Q: What does DFT-r2SCAN give for monoclinic InGa3O6 (Cm, No. 8)?
A: The magnetic moment per atom is 0.00 μ_B/atom.

Task: estimate the DFT-r2SCAN result for rhombohedral AlTiN (R3m, No. 160).
Answer: V/N 12.6 Å³ per atom

Task: estimate the DFT-r2SCAN result for rhombohedral Nb3O(20-25) surface (R-3c, No. 167).
Answer: surface energy γ 2.09 J/m2

Task: estimate the HSE06+D3 result for orthorhombic Ge5Se4S (Pnma, No. 62).
Answer: magnetic moment per atom 0.00 μ_B/atom

Task: estimate the r²SCAN+U result for orthorhombic Ti2O3 (Cmcm, No. 63).
Answer: largest atom-resolved magnetic moment 0.62 μ_B and net magnetization 0.00 T

Q: What does DFT-r2SCAN give for orthorhombic Pd5Si3 (Pnma, No. 62) (spin-paired calculation)?
A: The density ρ is 8.92 g cm⁻³, the cohesive energy of the solid is 4.86 eV atom⁻¹ and the electronic DOS g(EF) is 0.337 per eV per atom.

Q: What does r²SCAN+U give for hexagonal CsCr2OsO6 (P6322, No. 182)?
A: The formation enthalpy is -1.93 eV atom⁻¹.

Q: What does r²SCAN+U give for rhombohedral Ac4NiMn3O12 (R-3, No. 148)?
A: The formation enthalpy is -2.93 eV atom⁻¹.

Task: estimate the r²SCAN+rVV10 result for monoclinic HfFe3Ag2As4 (Pm, No. 6).
Answer: formation enthalpy -0.24 eV atom⁻¹

Task: estimate the DFT-r2SCAN result for orthorhombic CaZn2CoTe4 (Pmn21, No. 31).
Answer: V/N 29.0 Å³ per atom

Q: What does DFT-HSE06 give for orthorhombic Nb3V3S8 (Pmm2, No. 25)?
A: The calculated minimum direct energy gap is 1.01 eV.

Q: What does a learned potential, at 300 K with vibrations, on a structure that the potential relaxed and DFT didn't give for tetragonal ZrRh4Ir (P4/mmm, No. 123)?
A: The vibrationally corrected equilibrium volume at 300 K (machine learning interatomic potential) is 14.71 Å³ per atom.

Task: estimate the r²SCAN+rVV10 result for triclinic Ta2O5(CO2) (P-1, No. 2).
Answer: calculated minimum direct energy gap 3.65 eV

Q: What does DFT-r2SCAN give for SrF2 (Amm2)?
A: The incompressibility is 79 GPa.
In experiments on SrF2 (Fm-3m), the bulk modulus is 74 GPa.

Q: What does DFT-r2SCAN give for tetragonal Lu2FeCoC2 (P-4m2, No. 115)?
A: The incompressibility is 135 GPa.

Task: estimate the DFT-r2SCAN result for orthorhombic Cu4GeO4 (Pcca, No. 54).
Answer: V/N 11.1 Å³ per atom